We ran r2SCAN+D3(BJ) on In2Ga6Se5S3 in P3m1 (-1.5% biaxial strain in the (0001) plane) and found that its energy relative to the unstrained cell is 4.530 meV/atom and its mean in-plane stress, positive in tension is -1.931 GPa. When ordered In₀.₇₅Ga₀.₂₅Se in #156 (+2% uniaxial strain along [11-20]) is calculated with PBE+D3(BJ), the energy relative to the unstrained cell is 1.945 meV/atom and the uniaxial stress, positive in tension is 1.118 GPa. When K₂Pb₂Si₂O₇ in #147 is calculated with PBE, the energy of formation is -2.1 eV/atom. We ran PBEsol on hafnia in #29 (+2.4% biaxial strain in the (010) plane, other dimensions held) and found that its lowest optical phonon at the zone centre (negative if imaginary) is 109.0 cm⁻¹, its mean electronic relative permittivity is 5.046 and its long-wavelength refractive index (mean over directions) is 2.246. Experiment gives unstrained HfO2 (phase not stated) an electronic permittivity of 4 (refractive index squared) and a refractive index of 1.95 (infrared). When Fe₅Ni₃ in #5 (-3% uniaxial strain along [010]) is calculated with PBEsol, the longest distance from Fe to its first shell of neighbours is 2.557 Å and the mean transverse strain is 1.230 %. We ran PBEsol on Hf2MnCo in I4/mmm and found that its spin polarisation near the Fermi level is 7.02 %, its largest spin moment on one atom is 0.218 μB and its energy relative to the P4/mmm order with 33% unlike pairs is 18.85 meV/atom. We ran PBEsol on white tin (tin) (+0.5% biaxial strain in the (110) plane) and found that its strain normal to the (110) plane is -0.385 %. We ran PBEsol on HfTi₂Nb₃N₆ in #12 (remark: without LO-TO splitting) and found that its top optical phonon is 614 cm-1. We ran PET-MAD-S 1.6 (machine-learned potential) on SrAl₄ in #139 (-0.8% biaxial strain in the (100) plane) and found that its energy relative to the unstrained cell is 1.064 meV/atom and its mean in-plane stress, positive in tension is -0.922 GPa. We ran r²SCAN on PtNiSi2 in Pmn21 (+0.75% uniaxial strain along [010]) and found that its density of states within about 0.2 eV of the Fermi level is 0.255 states/eV per atom. When molybdenum mononitride in #186 is calculated with TPSS (remark: doubtful), the density of states within about 0.2 eV of the Fermi level is 0.705 states/eV per atom and the mean Fermi velocity is 3.747 10⁵ m/s. We ran r²SCAN on NiCuIn in #156 and found that its density of states within about 0.4 eV of the Fermi level is 0.488 states/eV per atom. We ran PBEsol on RbV2O5 in Pmmn (remark: doubtful: the gap is so narrow that the bands may be inverted) and found that its mean electron mass is 2.71 m_e. When spinel cadmium chromite (spins alternating (001) planes) is calculated with PBEsol, the computed smallest direct gap is 1.098 eV. We ran r²SCAN on ordered Nb₀.₅Ta₀.₅Si in #65 and found that its mean Fermi velocity is 7.764 10⁵ m/s. We ran HSE06 on GeHf₃O₈ in #5 (+1.12% shear strain between [001] and [010]) and found that its computed smallest direct gap is 6.027 eV.